First-principles data

When the (110) facet of Ge2N2O (No. 36) (19.7 Å film) is calculated with DFT (LDA), the calculated band gap is 2.14 eV.